Relaxed structures from a DFT study of Be on Ga's site next to interstitial Li in GaAs (F-43m)

They can include metastable forms, forms that only their symmetry keeps from distorting, and reference structures, such as a clean host or a free molecule. Many lattices were held, and may come from another functional. Learned potentials proposed many of the starting structures, and made any amorphous part.

A supercell with the defect (32 As, 1 Be, 31 Ga and 1 Li atoms), relaxed in r2SCAN:
65
Lattice="0 0 -11.3358 11.3362 0 0 0 -11.3362 0" pbc="T T T"
Ga 8.504 -8.495 -11.325
Ga 0.01 -5.659 -11.329
As 1.453 -9.954 -9.952
As 7.051 -4.215 -9.953
As 7.088 -9.918 -9.916
As 4.244 -7.082 -9.904
As 9.925 -7.076 -9.893
As 1.425 -4.244 -9.912
As 4.252 -1.415 -9.919
As 9.928 -1.429 -9.896
Ga 8.507 -11.327 -8.497
Ga 0.101 -8.536 -8.539
Ga 5.679 -8.495 -8.501
Ga 2.808 -5.674 -8.478
Ga 8.472 -5.551 -8.532
Ga 11.328 -2.868 -8.469
Ga 5.657 -2.819 -8.487
Ga 2.846 -0.01 -8.485
As 4.25 -9.903 -7.08
As 9.93 -9.899 -7.074
As 7.11 -7.076 -7.079
As 4.249 -4.254 -7.078
As 1.417 -1.423 -7.078
As 7.109 -1.428 -7.075
As 1.347 -7.008 -7.016
Li 9.993 -7.014 -7.011
As 10.018 -4.335 -6.986
Ga 0.011 -11.334 -5.657
Ga 2.805 -8.475 -5.685
Ga 5.675 -5.659 -5.658
Ga 8.536 -2.868 -5.675
Ga 5.652 -0.02 -5.678
Ga 8.465 -8.536 -5.567
Be 0.069 -5.638 -5.6
Ga 2.805 -2.865 -5.649
As 4.24 -7.075 -4.256
As 9.988 -7.008 -4.321
As 1.345 -4.311 -4.323
As 4.236 -1.431 -4.252
As 7.052 -9.954 -4.215
As 1.421 -9.908 -4.247
As 7.092 -4.245 -4.244
As 9.927 -1.424 -4.25
Ga 11.319 -8.476 -2.862
Ga 8.526 -5.674 -2.86
Ga 2.8 -5.638 -2.867
Ga 0.02 -2.866 -2.863
Ga 2.83 -11.335 -2.838
Ga 5.651 -8.484 -2.828
Ga 5.665 -2.832 -2.835
Ga 8.519 -0.01 -2.822
As 4.251 -9.919 -1.418
As 9.924 -9.903 -1.417
As 1.411 -7.076 -1.428
As 7.1 -7.082 -1.424
As 4.238 -4.251 -1.43
As 9.926 -4.255 -1.419
As 1.416 -1.431 -1.432
As 7.084 -1.415 -1.416
Ga 5.669 -11.331 0.001
Ga 2.84 -8.485 -0.017
Ga 5.649 -5.678 -0.019
Ga 2.833 -2.831 -0.003
Ga 8.517 -2.82 -0.012
Ga 11.326 -0.021 -0.015

A supercell with the defect (32 As, 1 Be, 31 Ga and 1 Li atoms), relaxed in PBEsol:
65
Lattice="0 0 -11.3358 11.3362 0 0 0 -11.3362 0" pbc="T T T"
Ga 5.669 -11.335 -11.335
Ga 8.507 -8.498 -11.324
Ga 0.007 -5.661 -11.329
As 1.454 -9.955 -9.954
As 7.05 -4.214 -9.954
As 7.086 -9.918 -9.918
As 4.244 -7.078 -9.898
As 9.927 -7.078 -9.891
As 1.422 -4.246 -9.912
As 4.252 -1.416 -9.919
As 9.927 -1.424 -9.898
Ga 8.507 -11.325 -8.497
Ga 0.112 -8.533 -8.533
Ga 5.68 -8.498 -8.497
Ga 2.803 -5.676 -8.472
Ga 8.471 -5.556 -8.533
Ga 11.329 -2.866 -8.472
Ga 5.657 -2.822 -8.484
Ga 2.845 -0.012 -8.484
As 4.244 -9.899 -7.078
As 9.927 -9.892 -7.077
As 7.113 -7.078 -7.077
As 4.245 -4.253 -7.076
As 1.415 -1.425 -7.075
As 7.106 -1.424 -7.078
As 1.341 -6.995 -6.995
Li 9.984 -7.02 -7.02
As 10.009 -4.328 -6.995
Ga 0.007 -11.33 -5.661
Ga 2.803 -8.472 -5.676
Ga 5.675 -5.661 -5.661
Ga 8.532 -2.865 -5.676
Ga 5.649 -0.019 -5.679
Ga 8.471 -8.534 -5.556
Be 0.046 -5.623 -5.622
Ga 2.8 -2.869 -5.642
As 4.245 -7.077 -4.253
As 10.009 -6.995 -4.327
As 1.339 -4.331 -4.329
As 4.235 -1.433 -4.252
As 9.929 -1.424 -4.252
As 7.05 -9.955 -4.214
As 1.422 -9.912 -4.247
As 7.093 -4.247 -4.247
Ga 11.329 -8.472 -2.865
Ga 8.533 -5.676 -2.865
Ga 2.8 -5.644 -2.868
Ga 0.026 -2.869 -2.868
Ga 5.657 -8.485 -2.822
Ga 5.667 -2.835 -2.835
Ga 2.833 -0.001 -2.835
Ga 8.52 -0.012 -2.822
As 4.252 -9.919 -1.416
As 9.926 -9.899 -1.424
As 1.415 -7.077 -1.423
As 7.106 -7.078 -1.424
As 4.235 -4.253 -1.433
As 9.928 -4.253 -1.424
As 1.416 -1.433 -1.433
As 7.085 -1.417 -1.416
Ga 2.846 -8.485 -0.011
Ga 5.649 -5.679 -0.019
Ga 2.834 -2.835 -0.001
Ga 8.52 -2.822 -0.011
Ga 11.325 -0.019 -0.019

A supercell with the defect (32 As, 1 Be, 31 Ga and 1 Li atoms), relaxed in RPBE:
65
Lattice="0 0 -11.3358 11.3362 0 0 0 -11.3362 0" pbc="T T T"
Ga 5.67 -11.335 -11.334
Ga 8.509 -8.495 -11.321
Ga 0.005 -5.663 -11.327
As 1.455 -9.957 -9.957
As 7.047 -4.213 -9.957
As 7.087 -9.918 -9.917
As 4.243 -7.077 -9.894
As 9.928 -7.077 -9.884
As 1.422 -4.246 -9.912
As 4.252 -1.416 -9.918
As 9.927 -1.425 -9.894
Ga 8.509 -11.322 -8.495
Ga 0.119 -8.532 -8.531
Ga 5.683 -8.495 -8.495
Ga 2.799 -5.675 -8.468
Ga 8.472 -5.549 -8.532
Ga 11.329 -2.869 -8.468
Ga 5.657 -2.821 -8.482
Ga 2.847 -0.011 -8.482
As 4.243 -9.894 -7.077
As 9.928 -9.886 -7.076
As 7.12 -7.077 -7.076
As 4.245 -4.253 -7.076
As 1.416 -1.423 -7.075
As 7.11 -1.425 -7.077
As 1.331 -6.987 -6.986
Li 9.98 -7.025 -7.025
As 10.018 -4.338 -6.986
Ga 0.006 -11.328 -5.662
Ga 2.799 -8.469 -5.675
Ga 5.677 -5.663 -5.663
Ga 8.536 -2.869 -5.675
Ga 5.647 -0.021 -5.681
Be 0.038 -5.63 -5.63
Ga 2.794 -2.875 -5.641
Ga 8.472 -8.532 -5.549
As 4.245 -7.076 -4.253
As 10.018 -6.987 -4.338
As 1.323 -4.345 -4.345
As 4.232 -1.436 -4.253
As 9.929 -1.424 -4.252
As 7.047 -9.957 -4.213
As 1.422 -9.913 -4.245
As 7.092 -4.246 -4.246
Ga 11.329 -8.468 -2.869
Ga 8.536 -5.675 -2.869
Ga 2.794 -5.642 -2.875
Ga 0.027 -2.875 -2.874
Ga 5.657 -8.483 -2.821
Ga 5.667 -2.834 -2.834
Ga 2.834 -0.002 -2.833
Ga 8.522 -0.011 -2.821
As 4.252 -9.919 -1.416
As 9.927 -9.894 -1.425
As 1.415 -7.076 -1.423
As 7.11 -7.077 -1.425
As 4.232 -4.254 -1.436
As 9.928 -4.253 -1.423
As 1.415 -1.437 -1.435
As 7.086 -1.416 -1.416
Ga 2.847 -8.483 -0.011
Ga 5.647 -5.682 -0.021
Ga 2.834 -2.835 -0.001
Ga 8.522 -2.821 -0.011
Ga 11.323 -0.021 -0.021
